First-principles data

chalcopyrite GaCuSe₂ by r2SCAN+rVV10 -> magnetization M 0.00 μ_B/atom
Zr₄BN₃ [Pm-3m, cubic] by DFT-PBEsol -> magnetization M 0.00 μ_B/atom
TiAs₄O₁₂ [Pbcn, orthorhombic] by DFT (r2SCAN) -> magnetization M 0.00 μ_B/atom
Al₂Fe₃Si₃ [P-1, triclinic] by r2SCANh -> magnetization M 0.00 μ_B/atom
AlRh₆Mn₅ [Cmmm, orthorhombic] by DFT (r2SCAN) -> magnetization M 0.00 μ_B/atom
YSi₃ [Cmcm, orthorhombic] by DFT (r2SCAN) -> magnetization M 0.00 μ_B/atom
CuAgSiTe₃ [P2₁/m, monoclinic] by r2SCAN+rVV10 -> magnetization M 0.00 μ_B/atom
ordered Ta₀.₅Nb₀.₅S₂ [Pm, monoclinic] by vdW-DF3-opt2 -> magnetization M 0.00 μ_B/atom